transition-state theory on rev-vdW-DF2//r²SCAN+rVV10 predicts that the reaction O-H* + Hf(OtBu)4 → O-Hf(OtBu)3* + tBuOH (Hf(OtBu)4 = tetrakis(tert-butoxo)hafnium) at a full inhibitor layer of acetic acid (bound by AcOH + OH* → C2H3O2* + H2O; 3.4 per nm²), less one molecule per cell, on a-SiO$_{2}$ (4.1 OH/nm²) (at a gas pressure of 10 Pa, in a 1.45 nm² simulation cell) (remark: not checked against measurements; an unconfirmed saddle; one patch of a glass that a learned potential made; the separated products may be too high; the slab has a lower form; with estimated vibrations) has a log10 of the net rate per site in s⁻¹, ignoring competing reactions (150 °C) of 0.3, a log10 of the net rate per site in s⁻¹, ignoring competing reactions (250 °C) of -1.0 and a log10 of the net rate per site in s⁻¹, ignoring competing reactions (350 °C) of -1.8.
transition-state theory on r²SCAN+rVV10 predicts that the reaction O-H* + Ru(EtCp)2 → O-Ru(EtCp)* + EtCpH (Ru(EtCp)2 = bis(ethylcyclopentadienyl)ruthenium) on amorphous HfO2 with 6.7 OH per nm² (1.19 nm² cell, gas at 10 Pa) (remark: this method missed its lab check on sticking probabilities; crowded by its periodic images; one patch of a glass that a learned potential made) has a log10 of the net rate per site in s⁻¹, ignoring competing reactions (150 °C) of -13.1, a log10 of the net rate per site in s⁻¹, ignoring competing reactions (250 °C) of -8.9, a log10 of the net rate per site in s⁻¹, ignoring competing reactions (350 °C) of -7.6 and a log10 of the net rate per site in s⁻¹, ignoring competing reactions (450 °C) of -6.8.
transition-state theory on r²SCAN+rVV10 gives the reaction [C2H3O2]* + HfCl4 → Cl* + [C2H3O2]HfCl3* at a full inhibitor layer of acetic acid (bound by AcOH → C2H3O2* + ½ H2; 7.6 per nm²) on clean (0001) facet of Ru (at a gas pressure of 10 Pa, in a 1.57 nm² simulation cell) (remark: not checked against measurements; a chelated product may be lower; a product has no bond to the surface, and might desorb; with estimated vibrations) a log10 of the net rate per site in s⁻¹, ignoring competing reactions (150 °C) of -13.6, a log10 of the net rate per site in s⁻¹, ignoring competing reactions (250 °C) of -11.1 and a log10 of the net rate per site in s⁻¹, ignoring competing reactions (350 °C) of -9.4.
transition-state theory on optB88-vdW//r²SCAN+rVV10 gives the reaction [C2H3O2]* + Zr(NMe2)4 → NMe2* + [C2H3O2]Zr(NMe2)3* (Zr(NMe2)4 = tetrakis(dimethylamido)zirconium) at a full inhibitor layer of acetic acid (bound by AcOH → C2H3O2* + ½ H2; 5.6 per nm²) on clean (100)-oriented TiN surface (at a gas pressure of 10 Pa, in a 1.78 nm² simulation cell) (remark: not checked against measurements; a higher saddle may lie on the way; an unconfirmed saddle; its electronic state is in doubt; the product can fall back, so it assumes a further step that takes 1 s; with estimated vibrations) a log10 of the net rate per site in s⁻¹, ignoring competing reactions (150 °C) of -25.1, a log10 of the net rate per site in s⁻¹, ignoring competing reactions (250 °C) of -22.9 and a log10 of the net rate per site in s⁻¹, ignoring competing reactions (350 °C) of -22.5.
transition-state theory on optB88-vdW//r²SCAN+rVV10 predicts that the reaction RuO4 → RuO4* (in which the surface's Si-N bond parts) at a full inhibitor layer of benzenethiol (bound by PhSH + NH2* → C6H5S* + NH3; 3.4 per nm²) on a-Si$_{3}$N$_{4}$ surface bearing 4.3 NH$_{2}$ groups and 4.3 NH groups per nm² (at a gas pressure of 10 Pa, in a 1.16 nm² simulation cell) (remark: not checked against measurements; from a constrained structure, not a true saddle; its edge-sharing tetrahedra may be unusually reactive; one patch of a glass that a learned potential made; the final products' energy is unknown; the slab has a lower form; with estimated vibrations) has a log10 of the net rate per site in s⁻¹, ignoring competing reactions (150 °C) of -32.1, a log10 of the net rate per site in s⁻¹, ignoring competing reactions (250 °C) of -25.8 and a log10 of the net rate per site in s⁻¹, ignoring competing reactions (350 °C) of -21.5.
transition-state theory on rev-vdW-DF2//r²SCAN+rVV10 predicts that the reaction Hf(NMe2)4 → Hf(NMe2)3* + NMe2* (Hf(NMe2)4 = tetrakis(dimethylamido)hafnium) at a full inhibitor layer of butanethiol (bound by BuSH → C4H9S* + ½ H2; 5.6 per nm²), less one molecule per cell, on clean (110) facet of Cu (at a gas pressure of 10 Pa, in a 1.08 nm² simulation cell) (remark: not checked against measurements; a surface atom is drawn up, over an unknown barrier; from a constrained structure, not a true saddle; the final products' energy is unknown; the inhibitors move aside, over an unknown barrier; with estimated vibrations) has a log10 of the net rate per site in s⁻¹, ignoring competing reactions (150 °C) of -42.6, a log10 of the net rate per site in s⁻¹, ignoring competing reactions (250 °C) of -35.5 and a log10 of the net rate per site in s⁻¹, ignoring competing reactions (350 °C) of -30.7.
transition-state theory on rev-vdW-DF2//r²SCAN+rVV10 predicts that the reaction Si-H* + SiH3Cl → Si-Cl* + SiH4 on H-passivated Si(100)-2×1 with each dimer atom bonded to one H (at a gas pressure of 10 Pa, in a 1.18 nm² simulation cell) (remark: this method missed its lab check on sticking probabilities) has a log10 of the net rate per site in s⁻¹, ignoring competing reactions (150 °C) of -15.0, a log10 of the net rate per site in s⁻¹, ignoring competing reactions (250 °C) of -11.8, a log10 of the net rate per site in s⁻¹, ignoring competing reactions (350 °C) of -9.6 and a log10 of the net rate per site in s⁻¹, ignoring competing reactions (450 °C) of -8.0.
transition-state theory on rev-vdW-DF2//r²SCAN+rVV10 gives the reaction MoO2Cl2 → MoO2Cl* + Cl* at a full inhibitor layer of butyl(dimethylamino)dimethylsilane (bound by SiMe2(nBu)(NMe2) → SiC8H20N* + ½ H2; 2.0 per nm²), less one molecule per cell, on clean (110) facet of Mo (at a gas pressure of 10 Pa, in a 1.54 nm² simulation cell) (remark: not checked against measurements; an upper limit; with estimated vibrations) a log10 of the net rate per site in s⁻¹, ignoring competing reactions (250 °C) of 4.2, a log10 of the net rate per site in s⁻¹, ignoring competing reactions (400 °C) of 4.2 and a log10 of the net rate per site in s⁻¹, ignoring competing reactions (550 °C) of 4.1.
transition-state theory on optB88-vdW//r²SCAN+rVV10 gives the reaction C5H7O2* + H2O → Hacac + OH* at a full inhibitor layer of acetylacetone (enol) (bound by Hacac + OH* → C5H7O2* + H2O; 3.0 per nm²) on hydroxylated monoclinic ZrO$_{2}$ ($\bar{1}$11) surface with a bridging OH density of 4.5 nm⁻² (at a gas pressure of 10 Pa, in a 1.33 nm² simulation cell) (remark: r2SCAN+rVV10 missed its lab check on layers' densities and losses; an upper limit; the loss may only thin the layer) a log10 of the net rate per site in s⁻¹, ignoring competing reactions (150 °C) of -8.6, a log10 of the net rate per site in s⁻¹, ignoring competing reactions (250 °C) of -6.9, a log10 of the net rate per site in s⁻¹, ignoring competing reactions (350 °C) of -5.7 and a log10 of the net rate per site in s⁻¹, ignoring competing reactions (450 °C) of -4.9.
transition-state theory on r²SCAN+rVV10 gives the reaction HfCp(NMe2)3 → Hf(C5H5)(NMe2)2* + NMe2* (HfCp(NMe2)3 = (cyclopentadienyl)tris(dimethylamido)hafnium) at a full inhibitor layer of diethyl sulfide (bound by Et2S → C2H5S* + C2H5*; 2.7 per nm²) on clean (110) facet of W (at a gas pressure of 10 Pa, in a 1.48 nm² simulation cell) (remark: not checked against measurements; a product has no bond to the surface, and might desorb; from a constrained structure, not a true saddle; the inhibitors move aside, over an unknown barrier; the product can fall back, so it assumes a further step that takes 1 s; with estimated vibrations) a log10 of the net rate per site in s⁻¹, ignoring competing reactions (150 °C) of -33.0, a log10 of the net rate per site in s⁻¹, ignoring competing reactions (250 °C) of -30.5 and a log10 of the net rate per site in s⁻¹, ignoring competing reactions (350 °C) of -28.8.
transition-state theory on r²SCAN+rVV10 gives the reaction C4H10O3P* + H* → C4H10 + HO3P* at a full inhibitor layer of butylphosphonic acid (bound by BuPO3H2 + OH* → PC4H10O3* + H2O; 5.4 per nm²) on amorphous Al2O3 with 7.2 OH per nm² (1.11 nm² cell) (remark: this method missed its lab check on layers' densities and losses; a higher saddle may lie on the way; one patch of a glass that a learned potential made; other bonds change too; the loss may only thin the layer; the slab has a lower form; with estimated vibrations) a log10 of the net rate per site in s⁻¹, ignoring competing reactions (150 °C) of -26.7, a log10 of the net rate per site in s⁻¹, ignoring competing reactions (250 °C) of -19.1, a log10 of the net rate per site in s⁻¹, ignoring competing reactions (350 °C) of -14.0 and a log10 of the net rate per site in s⁻¹, ignoring competing reactions (450 °C) of -10.2.
transition-state theory on optB88-vdW//r²SCAN+rVV10 gives the reaction Ru(tmm)(CO)3 → Ru(tmm)(CO)2* + CO* (Ru(tmm)(CO)3 = tricarbonyl(trimethylenemethane)ruthenium) at a full inhibitor layer of pyridine (bound by pyridine → C5H4N* + H*; 3.8 per nm²), less one molecule per cell, on bare TiSi$_{2}$ (C54) (001) (at a gas pressure of 10 Pa, in a 1.57 nm² simulation cell) (remark: not checked against measurements; from a constrained structure, not a true saddle; the slab has a lower form; the top may be a constrained point on the way into the layer; with estimated vibrations) a log10 of the net rate per site in s⁻¹, ignoring competing reactions (150 °C) of -23.8, a log10 of the net rate per site in s⁻¹, ignoring competing reactions (250 °C) of -19.7 and a log10 of the net rate per site in s⁻¹, ignoring competing reactions (350 °C) of -16.9.
transition-state theory on r²SCAN+rVV10 gives the reaction C2H5O* → C2H4 + O* + H* at a full inhibitor layer of ethanol (bound by EtOH + OH* → C2H5O* + H2O; 4.1 per nm²) on a-TiO$_{2}$ (4.1 OH/nm²) (supercell area of 1.46 nm²) (remark: this method missed its lab check on layers' densities and losses; one patch of a glass that a learned potential made; the loss may only thin the layer) a log10 of the net rate per site in s⁻¹, ignoring competing reactions (150 °C) of -5.1, a log10 of the net rate per site in s⁻¹, ignoring competing reactions (250 °C) of -1.8, a log10 of the net rate per site in s⁻¹, ignoring competing reactions (350 °C) of 0.5 and a log10 of the net rate per site in s⁻¹, ignoring competing reactions (450 °C) of 2.1.